Simulation summary

orthorhombic Sr3IrCu (Pmmn, No. 59)
functional: DFT (r2SCAN)
principal component of the electric field gradient at the iridium site: 10.2 ×10²¹ V/m²
ηQ(Ir): 0.33
Ir quadrupolar coupling constant CQ (absolute value): 202 MHz
highest NQR transition frequency for Ir: 103 MHz

rhombohedral Ca2LaMg2In2 (R-3m, No. 166)
functional: DFT (r2SCAN)
principal component of the electric field gradient at the calcium site: -0.55 ×10²¹ V/m²
ηQ(Ca): 0.00
Ca quadrupolar coupling constant CQ (absolute value): 0.541 MHz
highest NQR transition frequency for Ca: 0.116 MHz
principal component of the electric field gradient at the lanthanum site: -0.74 ×10²¹ V/m²
ηQ(La): 0.00

orthorhombic MgAuAl2 (Cmcm, No. 63)
functional: DFT (r2SCAN)
principal component of the electric field gradient at the gold site: 6.60 ×10²¹ V/m²
ηQ(Au): 0.26

orthorhombic Mg3IrPd2 (Cmmm, No. 65)
functional: DFT (r2SCAN)
principal component of the electric field gradient at the iridium site: 2.83 ×10²¹ V/m²
ηQ(Ir): 0.13
Ir quadrupolar coupling constant CQ (absolute value): 55.9 MHz
highest NQR transition frequency for Ir: 28.0 MHz